Simulation summary

PBEsol gives hafnium substituting for zirconium in rhombohedral Y5Zr3N8 (space group R-3m) (1 in 6) an electronic density of states near the Fermi level (within about 0.4 eV) of 0.205 states/eV per atom.
HSEsol gives monoclinic Be6Hg2MgZn3Te12 (space group Cm) a direction-averaged hole mass mh (harmonic mean) of 0.429 mₑ.
r²SCAN+rVV10 gives a (10-10) slab of rhombohedral NiRhF6 (space group R-3) (4.3 Å film) a VBM depth below vacuum of 7.8 eV.
optPBE-vdW predicts that YCu3P2 (space group P-3m1) has an electronic density of states near the Fermi level (within about 0.2 eV) of 0.079 states/eV per atom.
HISS gives a (001) film of GeO2 (about 10 Å thick, with S for the outermost O) a VBM depth below vacuum of 6.0 eV.
r2SCAN gives orthorhombic Rb2Sr4Bi2O9F (space group Pmmm) (middle pair) a shortest F–F distance of 4.319 angstrom.
HSE06 predicts that tetragonal BaPbCu4O4 (space group I-4m2) has a ΔEf of -1.1 eV atom⁻¹.
EAM (force field) predicts that hexagonal Ta2PtAl3 (space group P63/mmc) (remark: doubtful: it relaxed to a cell whose proportions differ from the given one's by over 8%; without LO-TO splitting) has a top zone-centre optical mode of 426 1/cm.